Simulation summary

We ran PBEsol on an ordered alloy with As substituting for 1 of 8 Si atoms in Si (Fd-3m, cubic) (neutral Si7As supercell, space group P-43m, (111)[11-2] shear, all other stress components relaxed) and found that its true stress in shear at 1.4% strain is 0.34 GPa, its true stress in shear at 3.5% strain is 0.72 GPa, its true stress in shear at 7% strain is 1.23 GPa, its true stress in shear at 10.5% strain is 1.78 GPa, its true stress in shear at 14% strain is 2.11 GPa and its true stress in shear at 17.5% strain is 2.67 GPa.
When the reaction O-H* + Ru(EtCp)2 → O-Ru(EtCp)* + EtCpH (Ru(EtCp)2 = bis(ethylcyclopentadienyl)ruthenium) at a full inhibitor layer of HCOOH (bound by HCOOH + OH* → CHO2* + H2O; 1.4 per nm²), less one molecule per cell, on methylated a-SiO2 slab modeling SiOCH, bearing 2.8 Si-CH3 groups and 1.4 OH groups per nm² (surface cell area 1.45 nm²) is calculated with HSE06-D3(BJ)//r2SCAN+rVV10 (remark: not checked against measurements; one patch of a glass that a learned potential made; the slab may have a lower form), the TS energy relative to separated reactants is 1.93 eV, the ETS − EIS, with the adsorbed state as initial state (IS) is 2.70 eV, the ETS(inhibited) − ETS(uninhibited), each at its best site is 0.69 eV, the energy of the adsorbed products relative to the separated reactants is 1.23 eV and the energy of the separated products relative to the separated reactants is 2.47 eV.
We ran PBE0-D3(BJ) on r2SCAN+rVV10 geometries on the reaction Al-N + H2 → Al-H + H-N of one molecule with one Al-N bond in vitreous AlN (at one representative 1.97 Å Al–N bond, attacked Al coordinated by 4 N, leaving N by 4 Al at 89°, 107° and 112° to that bond) (remark: not checked against measurements; a learned potential made the glass; the search is unsure in glasses with a metal) and found that its relative energy ΔE of the reactant complex (free gas + empty glass = 0) is 1.07 eV.
When gaseous SiH(SH)⁻ (doublet, anion of: hydrido(sulfanyl)silicon) is calculated with ωB97X-D3(BJ), the net Hirshfeld charge on the Si atom is -0.49 e, the Hirshfeld charge q of the H atom bonded only to the central Si is -0.16 e, the net Hirshfeld charge on the hydrosulfide ligand is -0.35 e, the spin population (Hirshfeld) of the silicon atom is 0.85, the net Hirshfeld spin population at the lone H ligand of the central Si is 0.04 and the Hirshfeld spin population on the sulfanyl ligand is 0.11.
When the Mo self-interstitial (Mo_{i}) in tetragonal Mo5Si3 (I4/mcm, tetragonal) is calculated with RPBE (remark: the same calculation in r2SCAN missed its lab check on diffusion in compounds; its lowest form is Mo on Si's site plus Si interstitial), the in-plane migration energy Em (⊥ c) is 1.18 eV, the activation energy for diffusion in the basal plane (formation + migration), stoichiometric crystal at 300 °C is 6.39 eV, the energy of the saddle point for in-plane (basal) diffusion above the unreconstructed defect configuration is 0.66 eV, the c-axis migration barrier is 1.34 eV, the Q∥c (formation plus migration), stoichiometric crystal at 300 °C is 6.54 eV and the migration barrier along the c axis relative to the lowest metastable state on the path is 0.81 eV.
When the reaction W(N(CH3)2)2* + H* → W(N(CH3)2)* + HN(CH3)2* on Si-terminated tetragonal WSi2(112) is calculated with harmonic transition-state theory on rev-vdW-DF2 (remark: this method missed its lab check on barriers; only an estimate, as no saddle converged), the log10(kf/s⁻¹) at 200 °C, per site at unit coverages is -0.4, the log10(kf/s⁻¹) at 300 °C, per site at unit coverages is 2.2, the log10(kf/s⁻¹) at 400 °C, per site at unit coverages is 4.1 and the log10 kb (s⁻¹ per site, unit coverages) at 300 °C is 4.8.
When a Ga atom (bonded to 4 O; 3.62 Å from the defect) at interstitial H (charge +1; as a hydroxyl; nearest metals Zn at 2.4 Å, Zn at 2.4 Å, Zn at 2.6 Å, Zn at 2.8 Å and Zn at 2.8 Å) in amorphous Ga-Zn oxide (Ga:Zn = 1:5) is calculated with LAK on r2SCAN geometries (remark: such values missed their lab check; a learned potential made the glass; includes a lasting rearrangement of the glass), the ⁷¹Ga C_Q is 18.6 MHz.
When the decomposition of surface-bound CH3 to surface-bound CH2 and hydrogen adatom on Ru(0001) is calculated with rev-vdW-DF2, the dTS(C-H), breaking bond is 1.59 Å, the rigid-slab imaginary frequency at the first-order saddle point, given as a positive number is 828 cm^-1, the net Bader charge of the adsorbate at the transition state is -0.39 e and the ΔE_ZPE‡ for the forward reaction is -0.13 eV.
When the aqueous conversion of [VO2(C2H3O2)(OH)]⁻ (tetrahedral, singlet, ligand bound by 1 carboxyl O) to [VO2(C2H3O2)(OH)]⁻ (trigonal bipyramidal, singlet, ligand bound by 2 carboxyl O) (ligand, in any protonation state: acetate) is calculated with LC-ωPBE-D3(BJ)/SMD//B3LYP-D4 with no outer waters (remark: not checked against measurements), the ΔG° at 25 °C is 8.0 kJ mol⁻¹.
When a vacancy–P defect pair (V_{Si}–P_{Si}) in 4H-SiC (in the lowest-energy configuration along its migration path) is calculated with HSE06 (remark: a rival form or path lies close; not checked against measurements), the algebraically smallest eigenvalue of Pij, the elastic dipole tensor, in the +1 charge state with EF at the valence-band edge (positive if the crystal expands) is -34.3 eV, the intermediate principal component of the defect elastic dipole in charge state +1, Fermi energy at the valence-band maximum, positive for a defect that expands the host is -5.6 eV and the highest principal component of the elastic dipole tensor, P_max (charge state +1, Fermi level at the valence band maximum, positive for expansion of the host) is -2.7 eV.
We ran PBE0-D3(BJ)//ωB97X-D3(BJ) on the reaction SiClI2(g) → SiClI(g) + I(g) (remark: not checked against measurements) and found that its bond dissociation energy D_0 is 1.71 eV.
We ran r²SCAN on an O atom (bonded to 1 In and 2 Ga; 3.06 Å from the defect) at an O vacancy holding one H (charge +1; as H on metal; the missing O was bonded to 2 Ga and 1 Zn; nearest metals Ga at 1.8 Å, Ga at 2.1 Å, Zn at 2.7 Å, In at 3.6 Å and In at 3.9 Å) in low-density non-crystalline InGaZnO4 (mass density 5.24 g/cm³) (remark: not checked against measurements; a learned potential made the glass; without the cell's charged background, about 0.2 eV higher per unit of positive charge; with the core hole its sign may differ) and found that its O 1s binding energy shift in the initial-state approximation, relative to the O mean in the pristine film is 0.10 eV and its O 1s BE shift (initial state only, same atom, defective minus pristine) is -0.09 eV.
We ran PBEsol ΔSCF on r2SCAN+rVV10 geometries on a surface O atom (bonded to H and 2 Al; donating an H bond to O; 2.5 Å below the adsorbate-free surface's top heavy atom) beside intact adsorbed AlHMe2 on amorphous Al2O3 with a surface OH density of 7.2 nm⁻² (adsorbed at a surface density of 0.90 × 10¹⁴ per cm²) (remark: its lab check passed, but had no case like this; one small patch, and a learned potential made the glass; the surface is metastable, as it has a lower form; a bond of the surface opens) and found that its BE(O 1s) relative to E_vac of the surface prior to adsorption (single-line experimental calibration) is 537.88 eV and its O 1s chemical shift referenced to the substrate's own O 1s line is 1.84 eV.
When an O atom (of a hydroxyl; neighbours In at 2.08 Å (which has 6 O), In at 2.18 Å (5 O), Zn at 2.27 Å (5 O); H at 1.010 Å; 1.01 Å from the defect) at interstitial H (charge +1; as a hydroxyl; nearest metals Zn at 2.5 Å, Zn at 2.5 Å, In at 2.5 Å, Ga at 2.8 Å and Ga at 2.8 Å) in amorphous In-Ga-Zn oxide (In:Ga:Zn = 4:2:3) (1 eV broadening, energy scale calibrated to ZnO's measured peak) is calculated with r2SCAN with a full core hole (remark: not checked against measurements; a learned potential made the glass), the σ_peak (O K-edge absorption, 1st of 2 peaks) is 0.58 Mb and the O K-edge absorption cross section at the 2nd of 2 peaks is 1.13 Mb.
We ran HSE06-D3(BJ)//r2SCAN+rVV10 on the etch step (*N)2(*NH)Si(OH) + HF(g) → (*N)(*NH)SiF(OH) + *NH (HF breaking the Si-N back bond (to *N), with a neighbouring group of the surface as the proton's relay) on β-Si3N4(0001) with 6.0 × 10¹⁴ OH/cm² and 6.0 × 10¹⁴ NH/cm² (cell area 1.50 nm²) (remark: not checked against measurements; the surface is metastable, as it has a lower form) and found that its E_ads of the reactant (negative if bound) is -0.52 eV, its product energy relative to the separated reactants is 0.23 eV and its relative energy of the product at the best site found (separated reactants as zero) is -0.16 eV.
When TiHCl3 adsorbed on Al-terminated γ-TiAl(110) is calculated with RPBE//rev-vdW-DF2 (remark: the same calculation in rev-vdW-DF2 missed its lab check), the formation energy E_f with respect to solid titanium and gaseous HCl and H2 is -4.97 eV.
We ran PBEsol on Mn segregant at the Σ11 (113)[1-10] STGB in fcc Ir (one solute per 0.86 nm² of boundary area) (remark: only its sign in r2SCAN was checked against measurements) and found that its change in ideal work of separation per segregant atom, Rice-Wang thermodynamic model, segregant remaining at its as-fractured site (negative if embrittling) is -0.04 eV.
We ran r2SCAN ΔSCF on an O atom (of a hydroxyl; neighbours Zn at 2.02 Å (which has 4 O), In at 2.25 Å (5 O), In at 2.40 Å (5 O); H at 0.992 Å; 0.99 Å from the defect) at interstitial H (charge +1; as a hydroxyl; nearest metals Zn at 2.5 Å, In at 2.6 Å, Ga at 2.6 Å, In at 2.7 Å and In at 3.0 Å) in amorphous In-Ga-Zn-O (In:Ga:Zn = 4:1:1) (remark: a learned potential made the glass; without the cell's charged background, about 0.2 eV higher per unit of positive charge) and found that its EB(O 1s) − ⟨EB(O 1s, defect-free film)⟩ is 1.48 eV.
When a Mg dopant on a Ge site (Mg_{Ge}) in zinc-blende Ge0.5Si0.5 (ordered structure, neutral charge state, 2 unpaired electrons) is calculated with r²SCAN (remark: rough, as its electronic state depends on the k-points), the d(Mg–Si) to the closest Si atom is 2.49 Å and the Mg–Si distance (2nd to 4th nearest Si atoms) is 2.57 Å.
When F on O's site in monoclinic HfO2 (P21/c) (threefold O site, charge -1) is calculated with r²SCAN (remark: sensitive to a small gap between the defect's levels), the on-site force constant of F along the softest direction is 3.4 eV/Å², the middle eigenvalue of the on-site force-constant matrix of F is 8.5 eV/Å² and the on-site IFC of F (stiffest axis) is 16.8 eV/Å².
We ran transition-state theory on r2SCAN+rVV10 on tetrakis(dimethylamido)hafnium adsorbed on a full inhibitor layer of 3-hexyne (bound by hexyne + H* → C6H11*; 2.7 per nm²), less one molecule per cell, on OH-terminated amorphous TiO2 (4.1 OH nm⁻²) (surface cell area 1.46 nm²) (remark: not checked against measurements; it binds more strongly between the inhibitors; one patch of a glass that a learned potential made; rates may be too high at low temperature; with estimated vibrations) and found that its Arrhenius activation energy of molecular desorption at 250 °C is 0.77 eV, its log10 of the frequency factor for molecular desorption in s⁻¹ at 250 °C is 19.1, its log10 of the molecular desorption rate constant in s⁻¹ at 150 °C is 9.8, its log10 of the molecular desorption rate constant in s⁻¹ at 250 °C is 11.6 and its log10 of the molecular desorption rate constant in s⁻¹ at 350 °C is 12.8.
We ran r2SCAN ΔSCF on a Mg dopant on a Cu site (Mg_{Cu}) in cuprite Cu2O (charge +1, atom: Cu with 2 O at 2.03 to 2.04 Å and 4 Cu at 2.32 to 2.62 Å, 2.8 Å from the defect) (remark: such values missed their lab check, which had only other elements) and found that its Cu 2p core-level binding energy shift from the defect-free crystal is 0.45 eV, its initial-state Cu 2p binding-energy shift with respect to the pristine crystal is -0.04 eV and its final-state relaxation contribution to the Cu 2p BE shift from the perfect-lattice value is 0.49 eV.
We ran rev-vdW-DF2 on r2SCAN+rVV10 geometries on the reaction Si-C + NH3 → Si-NH2 + H-C of one molecule with one Si-C bond in organosilicate glass (SiCOH) with 25% of its bridges as Si-CH2-Si (Si32C16O48H32 model) (lowest among the bonds of this kind examined) (remark: the same calculation in r2SCAN+rVV10 missed its lab check on reaction energies; the glass is a bond-switching model) and found that its energy change on reaction, starting from the free gas and the gas-free glass (negative when favoured) is -0.58 eV.
We ran LAK + Landauer transport on the asymmetric 29° grain boundary (3 -1 0)/(-1 1 0) in δ-Ni2Si (remark: the same calculation in r2SCAN missed its lab check on pure metals' clean boundaries; may depend on the cell's size; a form of nearly equal energy has another resistance; may not be converged) and found that its area-specific resistance is 2.35 fΩ m², its electron reflection coefficient R (mean), (3 -1 0) side incidence is 59.9 %, its electron reflection coefficient R (mean), (-1 1 0) side incidence is 61.5 % and its Landauer conductance divided by cross-sectional area is 0.2585 ×10¹⁵ S/m².